AsSe2 [C2], As vacancy, site 4c at 0.18 0.91 0.06, in the growth that favours it most by r2SCAN+rVV10 with HSE06 band edges (remark: From another starting structure this defect rearranged the whole cell, so a lower form exists, its energies are upper limits, and its levels may be wrong) => midgap formation energy 0.98 eV
monoclinic K4(H2P2O7)2·H2O [C2/c], vacant O site, 4e site, x = 0, y = 0.5, z = 0.25, in the growth limit that most favours the defect by r2SCAN with HSE06 band edges (remark: further charges may be stable) => midgap formation energy 1.15 eV